Computed values

Formula  Case  Method  Remark  Result
hydroxyl-covered (0001) face of alpha-Al2O3 bearing 15.3 bridged OH groups per square nanometre  surface Al atom (bonded to 5 O, and to O of the adsorbate; 0.9 Å below the adsorbate-free surface's top heavy atom) beside the adsorbed product of the step OH* + MeSO3H → O3SMe* + H2O, coverage 0.73 × 10¹⁴ cm⁻²  HSE06 ΔSCF on r2SCAN+rVV10 geometries  its lab check passed, but had no case like this; its calibration, in a metal, may not carry over; the product may have lower forms  Al 2p3/2 binding energy (referenced to the vacuum level of the adsorbate-free surface, calibrated to one measured line) 77.72 eV
bare (111)-oriented aluminum surface  surface Al atom (bonded to 9 Al, and to W of the adsorbate; level with the adsorbate-free surface's top heavy atom; Al-Al 2.78 to 2.86 Å, Al-adsorbate W 3.11 Å) beside reacted WF6 (split into F5W (on Al) and F (on Al)), coverage 0.91 × 10¹⁴ cm⁻²  r2SCAN ΔSCF on r2SCAN+rVV10 geometries  its lab check passed, but had no case like this; other products may be lower  BE(Al 2p3/2) relative to the Fermi edge with single-line experimental calibration 72.50 eV; Al 2p3/2 CLS relative to the substrate component -0.15 eV; Al 2p3/2 core-level shift excluding final-state screening, relative to the same line of the substrate -0.08 eV; core-hole screening contribution to the Al 2p3/2 BE shift relative to the substrate signal -0.07 eV
bare AlN(10-10) surface  surface Al atom (bonded to 3 N, and to O of the adsorbate; 0.1 Å below the adsorbate-free surface's top heavy atom) beside intact adsorbed H2O2, coverage 1.08 × 10¹⁴ cm⁻²  r2SCAN ΔSCF on r2SCAN+rVV10 geometries  its lab check passed, but had no case like this; its calibration, in a metal, may not carry over; at best metastable, as a reacted form is lower  Al 2p3/2 binding energy (referenced to the vacuum level of the adsorbate-free surface, calibrated to one measured line) 78.09 eV
bare NiAl(110) surface  surface Al atom (bonded to 6 Ni and 4 Al, and to O of the adsorbate; 0.1 Å above the adsorbate-free surface's top heavy atom) beside intact adsorbed H2O2, coverage 1.08 × 10¹⁴ cm⁻²  RPBE ΔSCF on r2SCAN+rVV10 geometries  its lab check passed, but had no case like this; its calibration, in a metal, may not carry over; at best metastable, as a reacted form is lower  BE(Al 2p3/2) relative to the Fermi edge with single-line experimental calibration 72.80 eV
bare RuAl(110)  surface Al atom (bonded to 6 Ru and 2 Al, and to O of the adsorbate; 0.1 Å above the adsorbate-free surface's top heavy atom) beside intact adsorbed HCOOH, coverage 1.00 per nm²  RPBE ΔSCF on r2SCAN+rVV10 geometries  its lab check passed, but had no case like this; its calibration, in a metal, may not carry over; at best metastable, as a reacted form is lower  BE(Al 2p3/2) relative to the Fermi edge with single-line experimental calibration 72.35 eV
α-cristobalite SiO2(101) surface with 4.9 single silanol groups per nm²  Al atom (bonded to 3 Cl, and to O of the surface) of intact adsorbed Al2Cl6, coverage 0.61 × 10¹⁴ cm⁻²  r2SCAN ΔSCF on r2SCAN+rVV10 geometries  its lab check passed, but had no case like this; partly dissociated, with a bond stretched by over 18%; its calibration, in a metal, may not carry over; at best metastable, as a reacted form is lower  Al 2p3/2 binding energy (referenced to the vacuum level of the adsorbate-free surface, calibrated to one measured line) 81.65 eV
amorphous InGaZnO4 with a surface OH density of 6.9 nm⁻²  Al atom (in CH4AlO; bonded to O and C, and to 2 O of the surface) of the adsorbed product of the step O-AlMe2* + H2O → O-AlMe(OH)* + CH4 (earlier: AlMe3 monomer binds at O-H and loses Me as CH4), coverage 0.86 × 10¹⁴ cm⁻²  PBEsol ΔSCF on r2SCAN+rVV10 geometries  its lab check passed, but had no case like this; one small patch, and a learned potential made the glass; the surface is metastable, as it has a lower form; its calibration, in a metal, may not carry over; the product may have lower forms  Al 2p3/2 binding energy (referenced to the vacuum level of the adsorbate-free surface, calibrated to one measured line) 77.77 eV
bare Ir(111)  Al atom (bonded to 2 C, and to 3 Ir of the surface) of intact adsorbed AlEt3, coverage 0.98 per nm²  RPBE ΔSCF on r2SCAN+rVV10 geometries  its lab check passed, but had no case like this; partly dissociated, with a bond stretched by over 18%; its calibration, in a metal, may not carry over  BE(Al 2p3/2) relative to the Fermi edge with single-line experimental calibration 72.86 eV